Ni₂SbSn [P-6m2]; MACE-MPA-0 (machine-learned potential); elastic constant C44 70.13 GPa; Poisson's ratio (Hill average) 0.292; longitudinal speed of sound in a polycrystal 4.533 km/s; transverse speed of sound in a polycrystal 2.459 km/s; elastic Debye temperature 313.7 K
BaGaInTe₄ [P-42m]; MACE-MPA-0 (machine-learned potential); elastic constant C44 12.98 GPa; Poisson's ratio (Hill average) 0.222; longitudinal speed of sound in a polycrystal 2.553 km/s; transverse speed of sound in a polycrystal 1.527 km/s; elastic Debye temperature 148.9 K
Al₂In₄PSb₅ [P3m1]; PBEsol; elastic constant C44 18.85 GPa; Poisson's ratio (Hill average) 0.296; Vickers hardness (empirical estimate) 3.462 GPa; longitudinal speed of sound in a polycrystal 3.928 km/s; transverse speed of sound in a polycrystal 2.115 km/s; elastic Debye temperature 223.5 K
AuNi₂W [I-4m2]; MACE-MPA-0 (machine-learned potential); elastic constant C44 110.8 GPa; Poisson's ratio (Hill average) 0.359
C₂GeHf₄P [P-6m2]; PET-OMAD-S (machine-learned potential); elastic constant C44 134.5 GPa; Poisson's ratio (Hill average) 0.239; longitudinal speed of sound in a polycrystal 5.117 km/s; transverse speed of sound in a polycrystal 2.996 km/s; elastic Debye temperature 399.2 K
MnFeO3 [R3]; r²SCAN; elastic constant C44 72.66 GPa; largest spin moment on one atom 3.923 μB; Poisson's ratio (Hill average) 0.328; longitudinal speed of sound in a polycrystal 7.521 km/s; transverse speed of sound in a polycrystal 3.806 km/s; elastic Debye temperature 588.9 K
Au2Cu2SnSb [I4mm]; MACE-MPA-0 (machine-learned potential); elastic constant C44 22.57 GPa; Poisson's ratio (Hill average) 0.376; longitudinal speed of sound in a polycrystal 3.116 km/s; transverse speed of sound in a polycrystal 1.388 km/s; elastic Debye temperature 174.6 K
Pb7Ge9 [P3m1]; PET-OMAD-S (machine-learned potential); elastic constant C44 12.83 GPa; Poisson's ratio (Hill average) 0.343; longitudinal speed of sound in a polycrystal 2.906 km/s; transverse speed of sound in a polycrystal 1.419 km/s; elastic Debye temperature 152.0 K
N₄Sn₂Zr [R3m]; PET-OMAD-S+D3(BJ) (machine-learned potential); elastic constant C44 65.26 GPa; Poisson's ratio (Hill average) 0.346; longitudinal speed of sound in a polycrystal 6.310 km/s; transverse speed of sound in a polycrystal 3.062 km/s; elastic Debye temperature 434.8 K
chalcopyrite GeN₂Zn; PET-OMat-S (machine-learned potential); elastic constant C44 135.2 GPa; Poisson's ratio (Hill average) 0.250; longitudinal speed of sound in a polycrystal 6.957 km/s; transverse speed of sound in a polycrystal 4.016 km/s; elastic Debye temperature 584.4 K
GeIn₂MgO₆ [R3]; SevenNet-0+D3(BJ) (machine-learned potential); elastic constant C44 62.95 GPa; Poisson's ratio (Hill average) 0.297; longitudinal speed of sound in a polycrystal 6.151 km/s; transverse speed of sound in a polycrystal 3.303 km/s; elastic Debye temperature 489.9 K
At₂Cs₂K₂O [I4/mmm]; PET-MAD-S 1.6+D3(BJ) (machine-learned potential); elastic constant C44 3.13 GPa; Poisson's ratio (Hill average) 0.273
TiZnGe [P-6m2]; HSEsol; elastic constant C44 66.29 GPa
Au₂CaIn₂Mg [P-3m1]; PET-MAD-S 1.6 (machine-learned potential); elastic constant C44 16.44 GPa; Poisson's ratio (Hill average) 0.349; longitudinal speed of sound in a polycrystal 3.221 km/s; transverse speed of sound in a polycrystal 1.553 km/s; elastic Debye temperature 184.9 K
Ca8CdPd3 [P422]; MACE-MPA-0 (machine-learned potential); elastic constant C44 12.42 GPa; Poisson's ratio (Hill average) 0.297; longitudinal speed of sound in a polycrystal 3.788 km/s; transverse speed of sound in a polycrystal 2.034 km/s; elastic Debye temperature 218.7 K
ordered AlP₀.₈As₀.₂ [I-4m2]; PET-OMAD-S (machine-learned potential); elastic constant C44 53.84 GPa; Poisson's ratio (Hill average) 0.279; Vickers hardness (empirical estimate) 6.227 GPa; longitudinal speed of sound in a polycrystal 7.129 km/s; transverse speed of sound in a polycrystal 3.946 km/s; elastic Debye temperature 475.0 K